SevenNet-l3i5 (machine-learned potential) gives ordered In$_{0.5}$Al$_{0.5}$Sb (space group No. 31) (+1.5% biaxial strain parallel to (100), zero out-of-plane strain) a lowest optical phonon at the zone centre (negative if imaginary) of 32.14 cm⁻¹.